We ran r2SCAN+rVV10 on Nb4/Ta(110) (most stable of the structures adsorbed flat) and found that its minimum Nb-Nb interatomic distance in the cluster is 2.67 Å, its minimum distance to surface Ta atoms is 2.64 Å, its cluster charge by Bader (QTAIM) partitioning is -0.24 e, its net Hirshfeld spin moment of the cluster is 0.0 Bohr magnetons and its adhesion energy relative to the free cluster frozen in its supported geometry (positive = bound) is 16.07 eV. When a C atom (in C6H16NSi; bonded to 3 H and C; one of 4 alike) of reacted SiH3(NiPr2) (split into C6H16NSi (on O) and H (on Si)) on dried amorphous SiO₂ substrate with exposed, strained silicon sites and 1.4 × 10¹⁴ free OH groups per cm² (areal coverage of 0.69 per square nanometer) is calculated with PBEsol ΔSCF on r2SCAN+rVV10 geometries (remark: not checked against measurements; one small patch, and a learned potential made the glass; the surface is metastable, as it has a lower form; other products may be lower), the BE(C 1s) − BE(C 1s, C bonded to 3 H and C in SiH₃(NiPr₂) gas) is -0.29 eV.